First-principles data

According to DFT (r2SCAN), VCrO4-III (remark: without scattering by spins) has a lattice thermal conductivity along the a axis at room temperature from the Boltzmann transport equation with r2SCAN of 28.37 W/m-K, a component of the lattice thermal conductivity tensor along b at room temperature (DFT-r2SCAN, BTE) of 26.15 W/m-K, a lattice contribution to the c-axis thermal conductivity at room temperature from Boltzmann transport theory at the r2SCAN level of 27.97 W/m-K, a mean κ_lat at room temperature with no phonon–isotope scattering (r2SCAN phonon BTE) of 27.64 W/m-K and a LTC in the direction of easiest heat flow at room temperature from the phonon Boltzmann equation at the r2SCAN level of 28.37 W/m-K. According to r2SCAN+rVV10, MnCo5Ga2 (space group I4/mmm) has a ΔE_f of -0.2 eV atom⁻¹. At the hybrid DFT (HSE06) level, KTbPdO3 (space group C2/m) (remark: 4f moments left out) shows a net magnetic moment μ of 0.0 μB per atom. According to r2SCAN+U with independent particles and r2SCAN+U's gap, at long wavelengths, the strontium copper oxide SrCu2O3 (space group Cmmm, #65) has a long-wavelength birefringence in the independent-particle approximation of 0.942 and a zero-frequency IPA refractive index n(0) of 2.45. According to r2SCAN+rVV10, the sodium bismuth oxide Na2Bi4O7 (space group P-1, #2) has a net magnetic moment μ of 0.0 μB per atom. According to DFT (r2SCAN), CuPt-ordered AlGaAs2 has a lattice thermal conductivity along the a axis at room temperature from the Boltzmann transport equation with r2SCAN of 46.25 W/m-K, a component of the lattice thermal conductivity tensor along b at room temperature (DFT-r2SCAN, BTE) of 46.25 W/m-K, a lattice contribution to the c-axis thermal conductivity at room temperature from Boltzmann transport theory at the r2SCAN level of 39.22 W/m-K, a mean free path above which phonons carry half of the heat at room temperature (Boltzmann transport, r²SCAN) of 189.8 nm, a mean κ_lat at room temperature with no phonon–isotope scattering (r2SCAN phonon BTE) of 44.79 W/m-K and a four-phonon scattering fraction for heat-carrying modes at room temperature from the Boltzmann transport equation with r2SCAN of 10.0 %. Experimentally, Al0.5Ga0.5As (alloy, F-43m) has a thermal conductivity of 11 W/(m K) (alloy). At the DFT (r2SCAN) level, MnFe2Ge3 (space group Cmmm) shows a maximum local magnetic moment of 2.50 μB, a volume magnetization μ_0M of 0.00 T, an unsigned degree of spin polarisation at E_F of 0.00 % and an energy of the lowest non-ferromagnetic order relative to the ferromagnetic state of -8 meV per magnetic atom. At the DFT (r2SCAN) level, η-Sn4Au (space group Ccce, #68) shows a shear modulus G of 13 GPa and a Young modulus of 36 GPa. Measurements on Sn4Au (Aea2) find a Young's modulus of 71 GPa (polycrystal, bulk cast sample, annealed, ultrasonic resonance). At the r2SCAN+D4 level, joséite-B (Bi4Te2S) shows a cell volume per atom of 33 A^3/atom. At the r2SCAN+rVV10 level, the (010) facet of silver gold telluride AgAuTe4 (space group P2/c, #13) shows an ionisation energy of 4.7 eV. According to DFT (r2SCAN), the samarium aluminum sulfide Sm3AlS6 (space group Cmc2_1, #36) has a d_h of 1.3 pC/N, a lowest eigenvalue of the piezoelectric strain tensor d_3jk (field along polar axis 3) of -0.72 pC/N, a largest shear piezoelectric strain constant of 3.6 pC/N and a maximum thickness-shear mode (TSM) coupling k² of 0.3 %. At the hybrid DFT (HSE06) level, the magnesium phosphide MgP4 (space group P2_1/c, #14) shows a calculated band gap of 1.2 eV. According to hybrid DFT (HSE06), Sr3Ge2O7 (space group P2_1/c, #14) has a calculated direct gap E_g^dir of 5.29 eV. According to the Boltzmann equation for a metal (on r2SCAN's electron-phonon coupling, with PBEsol's spin-orbit correction), HfSiS (space group P4/nmm) has an electron mean free path λ at room temperature (r2SCAN, with any SOC correction) of 23.4 nm, a phonon-limited electrical resistivity at room temperature (r2SCAN, including any spin-orbit correction) of 21.48 uOhm cm, an electrical resistivity of a square nanowire 8 nm wide at room temperature (r2SCAN, with any SOC correction) of 65.1 uOhm cm, a τ_Drude (300 K, r2SCAN, SOC-corrected where applicable) of 37.3 fs, an electrical resistivity anisotropy ratio (max/min) of 5.48 and an electrical resistivity due to phonon scattering at room temperature along the least resistive direction of 15.63 uOhm cm. According to DFT (r2SCAN), the niobium arsenide Nb2As3 (space group C2/m, #12) (spin-orbit: if heavy) has an electrical resistivity due to phonon scattering at room temperature along the least resistive direction of 61.50 uOhm cm, an electrical resistivity anisotropy ratio (max/min) of 2.70, a Ziman resistivity ρ_e-ph at T = 77 K (r²SCAN plus SOC correction, if any) of 13.75 uOhm cm, a temperature coefficient of the phonon-limited resistivity at room temperature (r2SCAN, with any spin-orbit correction) of 0.364 % per K, a τ_Drude (300 K, r2SCAN, SOC-corrected where applicable) of 8.7 fs and a Drude plasma energy at the r2SCAN level, with any correction for the spin-orbit interaction of 2.51 eV. At the rev-vdW-DF2 level, Pb2Pr4I3 (space group P-3m1) shows a cell volume per atom of 37 A^3/atom. According to r2SCAN+U, GaMnGeO5 (space group Pnnm, #58) has a wavenumber of the lowest optical phonon at the Γ point of 81 cm-1. At the DFT (r2SCAN) level, BaGe2 (space group Pnma) shows a ΔE_f of -0.6 eV atom⁻¹. At the r2SCAN+rVV10 level, AlIn2AsSe3 (space group Cm, #8) shows a shear modulus G of 21 GPa and a Young modulus of 52 GPa. According to DFT (r2SCAN), the cerium osmium silicide CeOs2Si2 (space group I4/mmm, #139) (NM calculation) has a cell volume per atom of 17 A^3/atom. According to DFT (r2SCAN), the intermetallic YCo3Ni2 (21-31) surface (space group P6/mmm, #191) has a workfunction of 3.9 eV. According to r2SCAN, with independent particles, intermetallic LuPtAu2 (space group Pmmn, #59) has a k (film, λ = 365 nm) of 2.54 and a n_film(365 nm) of 2.46. At the r2SCAN+rVV10, from the optical spectrum level, Y6In2O (space group Fm-3m) shows a free-carrier plasma frequency ω_p of 2.34 eV. At the r2SCAN+rVV10 level, the lead scandium telluride PbSc2Te4 (space group I4_1/amd, #141) shows a ρ_calc of 6.06 g/cm³, an energy above the lowest-energy combination of other phases of 102 meV/atom and an energy of cohesion of 4.15 eV atom⁻¹.